* wurtzite zinc oxide, Pd_Zn, charge -1, spin 1/2, about Cs symmetry, nucleus: O with 4 Zn at 1.96 to 1.99 Å, 3.25 Å from the atom with the most spin: HSE06 isotropic hyperfine interaction with the oxygen-17 nucleus -5.32 MHz, anisotropic ¹⁷O hyperfine coupling constant b (A∥ = a + 2b) -1.25 MHz, ¹⁷O CQ 0.28 MHz, nuclear quadrupole coupling asymmetry η 0.16, net unpaired spin inside the atomic Voronoi polyhedron 0.008 electrons, integrated s spin density inside the atomic PAW sphere 0.001 electrons
* clean Ge(111)-2×2 with adatoms, reaction SbCl3(g) → SbCl2* + Cl* (dissociative adsorption; SbCl2 goes to the Ge rest atom and Cl to the Ge adatom) at an adatom and the nearest rest atom (bare Ge and bare Ge), 1.66 nm² cell: r²SCAN+rVV10 r(Sb-Ge), bond formed, in the product geometry 2.67 Å, r(Cl-Ge), bond formed, in the product geometry 2.20 Å
* reconstructed OH-terminated amorphous SiO2 surface with 2.8 HCl/nm² added, recoil ejection of Cl from the surface, kick along the outward normal to the Cl atom, which has no covalent bonds to the surface and lies 0.25 Å below the highest atom, 1.45 nm² cell at 0 K, one trajectory after a recoil of 1.915 eV, the departing fragment being the kicked atoms with any ligands that hung on them, less any that have broken away: r²SCAN molecular dynamics (remark: may be off, as the trajectory didn't conserve energy well; a learned potential made the glass) total on-site magnetic moment of the departing fragment's atoms at 185.8 fs 0.00 Bohr magnetons, total on-site magnetic moment of the departing fragment's atoms at 233.8 fs 0.00 Bohr magnetons
* cleavage of AlF2I* into AlF2* + I* on a D0₂₃ ZrAl3(110) slab terminated by Al: rev-vdW-DF2 (remark: this method missed its lab check) Ea from the adsorbed reactant 0.08 eV, TS energy vs. gas-phase reactant -2.35 eV
* Er-doped polar orthorhombic Hf0.5Zr0.5O2 (Pca2₁) with Er on 6.25% of cation sites and charge-compensating vacancies on 1.56% of O sites, (111) film, -2% biaxial strain, Hf15Zr15Er2O63 SQS cell, homogeneous polarization switching via the tetragonal phase: HSE06 on r²SCAN+rVV10 geometries (remark: not checked against measurements) energy barrier for polarization reversal 38.4 meV per formula unit
* H-capped Si(110) (every first-layer Si bearing a single H), ordered monolayer of the alkyne C12H5F17 (Si-H* + R-C≡CH → Si-CH=CHR*, R = 1H,1H,2H,2H-perfluorodecyl), packing density 3.19 molecules/nm², 2 per supercell: r²SCAN+rVV10 on rev-vdW-DF2 geometries (remark: not checked against measurements) average reaction energy per adsorbate (uncoated surface and gas as reference, negative = favourable) -2.88 eV
* α-phase Al2O3(0001) surface after hydroxylation, with an areal density of bridging OH of 15.3 nm⁻², reaction O-H* + Cu(dmap)2 → O-Cu(dmap)* + Hdmap (first ligand exchange; dmap = 1-dimethylamino-2-propoxo), 1.37 nm² supercell: ωB97M-V//r²SCAN+rVV10 (remark: r2SCAN+rVV10 missed its lab check on barriers; a higher saddle may lie on the way) Ea from the adsorbed state 1.13 eV, relative energy of the transition state (zero = separated reactants) -0.69 eV, reverse activation barrier measured from the adsorbed final state 0.13 eV, overall kinetic barrier for reaction and desorption (largest cumulative climb between any state and a later one) 1.89 eV
* near-interface V_Ge for HfO2/SiO2 on Si0.75Ge0.25(001) with the in-plane lattice constant of Si, 3.1 Å from interface 4 toward the Si0.75Ge0.25 bulk, bottom (001) Si0.75Ge0.25/SiO2 boundary, bonds to 2 Ge + 2 Si: HSE06 (remark: one site in one model; not converged with the cell's size; this method missed its lab check) vertical charge transition level above the Si0.75Ge0.25 VBM (charge 0 → -1) 0.64 eV, reorganization energy in the final charge state, q = 0 → -1 0.26 eV, vertical charge transition level above the Si0.75Ge0.25 VBM (charge -1 → 0) 0.22 eV, reorganization energy in the final charge state, q = -1 → 0 0.15 eV, mass-weighted distortion ΔQ (0/-1) 4.5 amu^½ Å
* association complex formed by InH2Cl and AlH3 in the gas phase before they exchange ligands to yield InH3 and AlH2Cl, total electron spin 0: ωB97X-D3(BJ) d(Al–Cl) for the bond formed by the reaction 4.14 Å, Mayer bond order of the Al–Cl bond formed in the reaction 0.00
* amorphous HfO2 with 6.7 OH per nm², band of the Hf-Cl stretch of Cl bonded to Hf (mixed with the antisymmetric Hf-O stretch of OH bonded to two Hf; the higher in wavenumber of 2 such; one mode per cell) at the reacting site after the step O-HfCl3* + H2O → O-HfCl2(OH)* + HCl (earlier: HfCl4 binds at O-H and loses Cl as HCl), 1.2 nm² cell: rev-vdW-DF2 (remark: such values missed their lab check in r2SCAN+rVV10; one small patch, and a learned potential made the glass; the product may have lower forms; less sure, as it couples to atoms that were held) ν̃_harm 349 cm-1
* vitreous InGaZnO4, reaction In-O + NH3 → In-NH2 + H-O of one molecule with one In-O bond, for one 2.12 Å bond chosen for a low-energy transition state, attacked In bonded to 6 O, leaving O bonded to 1 Zn and 2 In at 116° and 138° to that bond: transition-state theory on r²SCAN+rVV10 (remark: not checked against measurements; a learned potential made the glass; other bonds change too; may be several orders of magnitude too high; the search is unsure in glasses with a metal; includes the molecule's move from another atom, where it may react more easily; no tunnelling or back reaction) log₁₀ k (k in s⁻¹, from the reactant complex, 25 °C) 7.5
* polar orthorhombic (Pca21) HfO2 with Sr on 6.25% of the cation sites and W on 6.25% of the cation sites, stress-free, one quasi-random Hf28Sr2W2O64 cell, uniform polarization reversal through the tetragonal structure: PBEsol (remark: not checked against measurements) energy barrier for polarization reversal 34.3 meV per formula unit, relative energy of the reversed state (initial state = 0, dopants not redistributed) -11.8 meV per formula unit, spontaneous polarisation along c, taken as half the switched charge 52.0 μC/cm²
* the reaction BHOC(CH3)(CHC(CH3)(O))* → BOC(CH3)(CHC(CH3)(O))* + H* on Pt(111): harmonic transition-state theory on optB88-vdW//rev-vdW-DF2 (remark: the same calculation in rev-vdW-DF2 missed its lab check on barriers; the saddle has no imaginary mode on a rigid slab) lg(k_fwd/s⁻¹) at 200 °C 12.0, lg(k_fwd/s⁻¹) at 300 °C 12.2, lg(k_fwd/s⁻¹) at 400 °C 12.3, base-10 logarithm of the per-site reverse rate constant in s⁻¹ at 300 °C and unit coverages 7.3
* HfZrO4 [P-1], Ca on Zr's site, an ordered alloy: r²SCAN Bader charge of the Ca atom in charge state 0 1.57 e, Bader charge of the Ca atom in charge state -2 1.57 e
* pristine TiN (100) facet, C atom (in C2H6N; bonded to 3 H and N; one of 2 alike) of the adsorbed product of the step ZrCp(NMe2)3 → Zr(C5H5)(NMe2)2* + NMe2*, surface coverage 0.86 nm⁻²: RPBE ΔSCF on r²SCAN+rVV10 geometries (remark: its lab check passed, but had no case like this; the program warned about the relaxation's electronic state; the product may have lower forms; the hole is probably overscreened in this small cell) C 1s BE (vs. EF, one-point calibration to experiment) 286.10 eV
* atomic Cl adsorbed on Al/Cu-terminated θ-CuAl2(101): rev-vdW-DF2 (remark: this method missed its lab check on binding energies) harmonic-oscillator adsorption free energy at 10 Pa, 200 °C -2.85 eV, harmonic-oscillator adsorption free energy at 10 Pa, 300 °C -2.65 eV, harmonic-oscillator adsorption free energy at 10 Pa, 400 °C -2.44 eV
* bilayer of MoSiGeN4 (N-Ge-N-Mo-N-Si-N from the bottom) on MoSiGeN4 (N-Si-N-Mo-N-Ge-N from the bottom) with its upper layer shifted 1/6 of the cell's long diagonal from AbBcBbA AcCbCcA stacking, sites lettered from the bottom, anions in capitals, AbBcBbA BaAcAaB is at 1/3: r²SCAN+rVV10 (remark: not checked against measurements) total energy minus that of the AbBcBbA BaAcAaB stacking 57.39 meV per unit cell, spacing of the atomic planes bounding the van der Waals gap 3.107 Å
* amorphous In-Zn mixed oxide with a molar In-to-Zn ratio of 1:1, In atom (bonded to 6 O; to 5 O without the defect; 2.49 Å from the defect) at interstitial H (charge -1; as a hydroxyl; nearest metals Zn at 2.3 Å, In at 2.5 Å, Zn at 2.5 Å, Zn at 2.7 Å and In at 3.0 Å): r²SCAN (remark: not checked against measurements; a learned potential made the glass; it may ionize in a larger cell; metals trap two of the electrons, and in HSE06 such forms are almost never as stable as charge +1; includes a lasting rearrangement of the glass; without the cell's charged background, about 0.2 eV higher per unit of positive charge; with the core hole its sign may differ) initial-state chemical shift of the In 1s binding energy from its mean in the defect-free film 0.11 eV, initial-state indium 1s core-electron binding energy minus that of the same atom without the defect -0.05 eV
* carbon substituted for silicon at the coincidence interface joining the silicon-terminated (111) faces of NiSi2 and 3C-SiC, interfacial solute density of one atom per 1.13 nm², 9:13 surface cells in coincidence at 13.9°, SiC side strained by 2.9% and 2.9%: RPBE (remark: not checked against measurements; an idealized interface, with no sites tried inside the SiC; the solute relaxes over 1 Å off that site) segregation energy from its most stable form, off the lattice sites beside an empty Si site, in bulk NiSi2 (negative if bound) (most stable site) -1.76 eV
* adsorbate-free RuO2(110), ordered monolayer of C6H6O (R-OH → RO* + H*, R = phenyl, H* on a surface anion), packing density 2.55 molecules/nm², 1 per supercell: r²SCAN+rVV10 on rev-vdW-DF2 geometries (remark: not checked against measurements; r2SCAN+rVV10's magnetism here may be an artefact; without spin, though the layer may be magnetic) average reaction energy per adsorbate (uncoated surface and gas as reference, negative = favourable) -2.63 eV
* fluorine diffusion from below toward the Nb(110) surface, 1.6 fluorine atoms per square nanometer, reaching the best surface site from the best buried site no deeper than 2.15 Å: BEEF-vdW on rescaled rev-vdW-DF2 geometries (remark: not checked against measurements) overall activation barrier Ea (not ZPE-corrected) 0.23 eV
* N2H4(ad) on an Ir(211) slab preloaded with 1.6 acac ligands per nm², 1.82 nm² cell, acac: acetylacetonate: r²SCAN+rVV10//rev-vdW-DF2 (remark: the same calculation in rev-vdW-DF2 missed its lab check on clean surfaces; the layer rearranges into a higher form than its reference, and a lower one may exist; the layer has a lower arrangement that the search missed; the search may have missed a lower arrangement of the layer) ΔE_ads (negative for stable adsorption) -2.30 eV
* rock salt lead selenide [Fm-3m], Be_Pb: r²SCAN+rVV10 Bader charge of the Be atom in charge state 0 1.64 e
* C_O near the a-HfO2/a-In3GaZn2O8 interface, 6.4 Å into the a-In3GaZn2O8 from interface 2: HISS (remark: one site in one model; one charge is only metastable; includes a wider rearrangement of the stack; the same calculation in HSE06 missed its lab check) thermodynamic charge-state transition energy (+6/+5) measured from the valence band top of amorphous In3GaZn2O8 4.73 eV